Calculations on bulk monoclinic (P21/c) HfO2 with r2SCAN+rVV10 (remark: not checked against measurements) yield a volume per cation of 34.14 Å³.
Calculations on bulk α (corundum, R-3c) Al2O3 with r2SCAN+rVV10 (remark: not checked against measurements) yield a volume per cation of 21.10 Å³.
Calculations on bulk monoclinic (P21/c) ZrO2 with r2SCAN+rVV10 (remark: not checked against measurements) yield a volume per cation of 35.06 Å³.